Computed values

[harmonic transition-state theory on optB88-vdW//rev-vdW-DF2] elementary step SiBrCl* + * → SiCl* + Br* on Mo3Si(110) with Si termination (remark: the same calculation in rev-vdW-DF2 missed its lab check on barriers): log10 kf(200 °C) in s⁻¹ = 10.1, log10 kf(300 °C) in s⁻¹ = 10.6, log10 kf(400 °C) in s⁻¹ = 10.9, 300 °C reverse rate constant per site at unit coverages, log10(k/s⁻¹) = 10.0
[LAK on r2SCAN geometries] amorphous InGaZnO4, In atom (bonded to 5 O; to 6 O without the defect; 2.27 Å from the defect) at an O vacancy (charge 0; the missing O was bonded to 3 In and 1 Ga; nearest metals In at 1.7 Å, In at 2.2 Å, Ga at 2.2 Å, In at 2.3 Å and Ga at 3.5 Å) (remark: such values missed their lab check, which had only other elements; a learned potential made the glass; it may ionize in a larger cell): C_Q(¹¹⁵In) = -150 MHz